DFT results

At the r2SCAN+rVV10 level, a shorted metal-ferroelectric-metal structure of Pca2_1 Hf0.5Zr0.5O2(001) with O-terminated RuO2(100) as top and bottom electrodes (8 cation planes thick, ordered alloy, rutile RuO2 strained to fit the film, abrupt single-domain model, polarization counted from cubic fluorite, with 1/2 H added for each outermost cation at its top interface, polarized away from the top interface, planes counted from the interface that the polarization points away from) (remark: not checked against measurements) shows a layer-resolved density of states at E_F for cation layer 7 of 0.0025 per eV per cation and a layer-resolved density of states at E_F for cation layer 8 of 0.049 per eV per cation. According to r2SCAN+rVV10, a shorted metal-ferroelectric-metal structure of Pca2_1 Hf0.5Zr0.5O2(001) with Ti-terminated TiN(111) as top and bottom electrodes (8 cation planes thick, ordered alloy, rock-salt TiN strained to fit the film, abrupt single-domain model, polarization counted from cubic fluorite, polarized from bottom to top, with one O moved from the film's outermost layer into the electrode at the top interface, one per 79 Å², neutral cell, planes counted from the interface that the polarization points away from) (remark: not checked against measurements; an electrode reconstructed; the defect may be spread over several sites; the film became distorted at an interface) has a layer-resolved density of states at E_F for cation layer 7 of 0.076 per eV per cation and a layer-resolved density of states at E_F for cation layer 8 of 0.23 per eV per cation. According to r2SCAN+rVV10, a wurtzite Al0.67Sc0.33N(0001) film sandwiched between Ti-terminated TiN(111) electrodes under short-circuit conditions (8 cation planes thick, ordered alloy with zigzag chains of the rarer cation, rock-salt TiN strained to fit the film, abrupt single-domain model, with Al in place of all the outermost cations at its top interface, polarized away from the top interface, planes counted from the interface that the polarization points away from) (remark: not checked against measurements; the electrode is strained by up to 5.6%) has a layer-resolved density of states at E_F for cation layer 7 of 0.0072 per eV per cation and a layer-resolved density of states at E_F for cation layer 8 of 0.024 per eV per cation.